DFT results

G₀W₀@HSE06 with spin-orbit coupling gives silicon-III an inversion energy by G0W0 (negative if inverted) of -0.16 eV and a margin of the class by G0W0 of 0.04 eV.